DFT results

PET-OMAD-S (machine-learned potential) gives a Zr<sub>Nb</sub> center in tetragonal SrNbIr<sub>2</sub>Al in I-4m2, No. 119 (1/5 substitution) a substitution energy E<sub>sub</sub> of -0.7 eV.
TASK gives Rb2CuAgHfTe4 in C222 a harmonic mean of the directional hole effective masses of 0.951 mₑ.
r2SCAN predicts that Ti2Ni9Sb in P4/mmm has a unit-cell parameter a of 3.617 angstrom and a c-axis lattice parameter of 10.81 angstrom.
r2SCAN predicts that a (001)-oriented tetragonal HfFe<sub>4</sub>Ge<sub>6</sub> surface in I-42m, No. 121 (4.3 Å thick film) has a computed bandgap energy of 0.0 eV.
r2SCAN gives a (101)-oriented tetragonal IrPtSn<sub>4</sub> surface in P4/mmm, No. 123 (11.1 Å thick film) a D(E) averaged from about 0.2 eV below to about 0.2 eV above E<sub>F</sub> of 0.254 states/eV per atom.
HSE06 predicts that a (001)-oriented film of HfNb<sub>2</sub>Ge (roughly 8 angstroms thick, using the ordered phase's crystallographic axes, outermost niobium atoms replaced by tantalum) has a D(E) averaged from about 0.2 eV below to about 0.2 eV above E<sub>F</sub> of 0.675 states/eV per atom.
MACE-MPA-0 (machine-learned potential) gives orthorhombic ordered Zn<sub>0.8</sub>Cd<sub>0.2</sub>S<sub>0.6</sub>Se<sub>0.4</sub> in Immm, No. 71 (remark: doubtful: the cell and its end members may not have kept one structure) a mixing enthalpy with respect to Immm Cd<sub>5</sub>S<sub>3</sub>Se<sub>2</sub> and Immm Zn<sub>5</sub>S<sub>3</sub>Se<sub>2</sub> of 13.20 meV per atom.
LDA predicts that a neutral Al vacancy (site 1 of 3) in In2Ga3Al3Sb8 in P1 (32-atom cell, from the pure elements) (remark: doubtful: it includes the strain energy of another functional's geometry) has an energy of formation of 2.3 eV.